Formula; Space group; Functional; Calculated band gap [eV]
Li12HgCd5S12; C2, No. 5; DFT-HSE06; 2.62